Computed values

Compound; System; Method; Remark; one-third of the trace of the ¹⁷O hyperfine tensor [MHz]; ¹⁷O hyperfine coupling Axx (smallest-magnitude principal value) [MHz]; Principal ¹⁷O hyperfine coupling constant of intermediate magnitude [MHz]; Largest-magnitude ¹⁷O A-tensor principal component [MHz]
amorphous InGaZnO4; "O atom (neighbours Ga at 1.85 Å (which has 3 O), Ga at 1.89 Å (4 O), In at 2.16 Å (5 O); 3.09 Å from the defect) at an O vacancy (charge +1; the missing O was bonded to 1 In, 1 Ga and 2 Zn; nearest metals Ga at 1.9 Å, Zn at 2.2 Å, Zn at 2.3 Å, In at 2.4 Å and Zn at 3.3 Å)"; HSE06 on r2SCAN geometries; "not checked against measurements; a learned potential made the glass; it may ionize in a larger cell; this form is never the stable one in HSE06"; -66.0; -56.6; -57.0; -84.4